Simulation summary

Compound; Symmetry; Theory; Result
In13Ir4Ba2; #36; r2SCAN; "avg. Bader charge (Ba) 1.21 e; avg. Bader charge (Ir) -1.33 e; avg. Bader charge (In) 0.22 e"
Tl2Pu3TeO12; P-1; r2SCAN+U; volume 19 Å3/atom
FrPbSb; C2/m; r2SCAN+rVV10; "intraband plasma frequency 1.08 eV; root-mean-square Fermi velocity 3.88 ×10⁵ m/s; product of resistivity and mean free path 182 ×10⁻¹⁶ Ω m²; minimum unscreened plasma frequency 0.62 eV; maximum plasma frequency 1.33 eV; resistivity scaling figure of merit ρλ for the best axis 125 ×10⁻¹⁶ Ω m²"
IrZr6As2; #189; r2SCAN; "intraband plasma frequency 3.36 eV; root-mean-square Fermi velocity 3.37 ×10⁵ m/s; product of resistivity and mean free path 15.3 ×10⁻¹⁶ Ω m²; minimum unscreened plasma frequency 2.43 eV; maximum plasma frequency 4.70 eV; resistivity scaling figure of merit ρλ for the best axis 8.12 ×10⁻¹⁶ Ω m²"
AuPt2PdBa8; #10; r2SCAN; "avg. Bader charge (Ba) 0.92 e; avg. Bader charge (Pd) -1.79 e; avg. Bader charge (Pt) -1.94 e; avg. Bader charge (Au) -1.72 e"
PbCaNa2F6; #146; r2SCAN with spin–orbit coupling; "valence-band spin splitting 2 meV; magnitude of the conduction-band spin splitting 30 meV; spin-splitting coefficient α_CB 0.26 eV Å"
SrAgAl4; Cmcm; r2SCAN; "interband ε_2 at 0.5 eV 85; interband ε_2 at 0.75 eV 57; interband ε_2 at 1 eV 40; interband ε_2 at 1.25 eV 36; interband ε_2 at 1.5 eV 35; interband ε_2 at 2 eV 30"
Mg3Ag2Cl8; #12; r2SCAN; volume 23 Å3/atom